Simulation summary

* one additional Cl atom incorporated in an amorphous Ti35Si22N43 matrix, energetically most favourable site in one cell, with titanium neighbours 2.45, 2.55, 2.61 and 2.70 Å away, ZPVE omitted: RPBE on rescaled r²SCAN geometries (remark: not checked against measurements; a site's energy may be too low, if the glass itself settled; a most stable site has a host atom moved to another place, and a lower one may have been missed; a learned potential made the glass) solution energy at the most stable site (per atom, from Cl2 gas) -0.74 eV
* an extra B atom in amorphous Ti35Al15N50, in one cell, at the most stable site, with nearby atoms N 1.44, N 1.46, N 1.53, Ti 2.39, Al 2.41 Å away, without zero-point energy: RPBE on rescaled r²SCAN geometries (remark: not checked against measurements; the glass itself settled at a site, which makes this unsure; a most stable site has a host atom moved to another place, and a lower one may have been missed; a learned potential made the glass) solution energy at the most stable site (per atom, from α-rhombohedral B) -0.92 eV
* one additional F atom incorporated in an amorphous Ta4N matrix, single-cell value, strongest binding site, Ta neighbor distances 2.04/2.35/2.40 Å, w/o ZPE: RPBE on rescaled r²SCAN geometries (remark: not checked against measurements; a learned potential made the glass) solution energy at the most stable site (per atom, from F2 gas) -2.85 eV
* one additional F atom incorporated in an amorphous TiN matrix, mean across simulation boxes, uncorrected for zero-point motion: PBEsol on rescaled r²SCAN geometries (remark: not checked against measurements; the glass itself settled at a site, which makes this unsure; a most stable site has a host atom moved to another place, and a lower one may have been missed; a cell of the glass isn't fully settled; a learned potential made the glass) solution energy at the most stable site (per atom, from F2 gas) -4.64 eV